Calculated properties

Mo$_{3}$Cr$_{2}$ [#123] by DFT (PBEsol) → formation enthalpy 0.07 eV atom⁻¹
NaLiSnF$_{6}$ [#149] by DFT (r2SCAN) → formation enthalpy -2.96 eV atom⁻¹